ZnSiN2 (R3m) / r²SCAN / harmonic mean of the directional hole effective masses 0.682 m₀
CaCO3 (Pnma) / GGA-PBE (remark: doubtful) / harmonic mean of the directional hole effective masses 2.868 m₀
ordered WS0.75Se1.25 (P3m1) / DFT-LDA / harmonic mean of the directional hole effective masses 0.682 m₀
Cs2NaAuCl6 (I4/mmm), +2.4% biaxial strain in the (110) plane / GGA-PBE / harmonic mean of the directional hole effective masses 2.576 m₀ / strain energy per atom 1.825 meV/atom / mean in-plane stress σ∥ (positive = tensile) 0.518 GPa
CaIn2ZrO6 (R32) / mBJ / harmonic mean of the directional hole effective masses 1.701 m₀
colquiriite LiCaAlF6, (0001) biaxial strain, ε∥ = +1.5%, ε⊥ = 0 / GGA-PBEsol (remark: doubtful) / harmonic mean of the directional hole effective masses 8.059 m₀
K2CuSb (Cmcm) / mBJ / harmonic mean of the directional hole effective masses 2.014 m₀
LaTaO4 (P2/c) / GGA-PBE / harmonic mean of the directional hole effective masses 1.912 m₀
CdPbTe2 (P3m1) / r²SCAN (remark: doubtful) / harmonic mean of the directional hole effective masses 0.460 m₀
SnGe3I8 (P-6m2) / GGA-PBE / harmonic mean of the directional hole effective masses 1.151 m₀
NaLiTaVO6 (R3), (11-20) in-plane biaxial strain of +1.2% / GGA-PBE / harmonic mean of the directional hole effective masses 2.557 m₀
Zn2HfSiO6 (R3) / GGA-PBEsol / harmonic mean of the directional hole effective masses 1.262 m₀
K2CaC2O6 (R-3m), +1.5% biaxial strain in the (0001) plane / mBJ / harmonic mean of the directional hole effective masses 3.284 m₀
YScAl2N4 (P2/m) / GGA-PBE / harmonic mean of the directional hole effective masses 0.468 m₀
LaLuAl2O6 (R32), (0001) in-plane biaxial strain of +2.4% / r²SCAN / harmonic mean of the directional hole effective masses 0.945 m₀ / mean in-plane stress σ∥ (positive = tensile) 11.05 GPa
YTaO4 (Pmn2_1) / r²SCAN (remark: doubtful) / harmonic mean of the directional hole effective masses 4.705 m₀
Sr2TiPbO6 (P4/mmm) / GGA-PBEsol (remark: doubtful) / harmonic mean of the directional hole effective masses 1.189 m₀
ZnPb2O3, isolated sheet, using the ZnSn2O3 cell parameters / DFT-LDA (remark: doubtful) / harmonic mean of the directional hole effective masses 0.767 m₀
Si5GeN8 (Pm), -2.4% biaxial strain in the (100) plane / mBJ (remark: doubtful) / harmonic mean of the directional hole effective masses 8.117 m₀
ordered AlAs0.5Sb0.5 (Pmn2_1), under uniaxial strain of -4.5% in the [010] direction / GLLB-SC (remark: doubtful) / harmonic mean of the directional hole effective masses 0.329 m₀
Pb3S2Se (P-3m1) / GGA-PBE (remark: doubtful) / harmonic mean of the directional hole effective masses 0.149 m₀
Y2Sc2AlInN6 (P2/m), -4.5% biaxial strain in the (001) plane / DFT-LDA (remark: doubtful: the gap is so narrow that the bands may be inverted) / harmonic mean of the directional hole effective masses 0.451 m₀
Li4ClI3 (P3m1) / r²SCAN+rVV10 / harmonic mean of the directional hole effective masses 1.125 m₀
SnSi4C5 (P3m1), +1.5% biaxial strain in the (0001) plane, other dimensions held / r²SCAN / harmonic mean of the directional hole effective masses 0.587 m₀